Compound, Symmetry, Functional, Result
C₁₀H₁₀N₈Ni, P-1, r2SCAN+rVV10, average Bader volume of Ni 8.9 Å3; average Bader volume of C 11.3 Å3; average Bader volume of N 13.2 Å3; average Bader volume of H 6.2 Å3
SrMg, C2/m, r2SCAN meta-GGA, average Bader volume of Sr 27.2 Å3; average Bader volume of Mg 46.7 Å3